Calculated properties

Q: What does DD-PBE0 give for Hf3TiS8 (R-3m)?
A: The calculated Eg^dir is 1.102 eV.